Computed values

Task: estimate the r2SCAN result for Ga at the Σ9 symmetric tilt boundary with GB plane (114) and tilt axis [1-10] in bcc Mo (Mo substitutional site, 1.9 Å off the boundary plane, 1 solute/0.84 nm²) (remark: this method missed its lab check).
Answer: solute binding energy relative to a substitutional site in bulk Mo, negative if bound -0.17 eV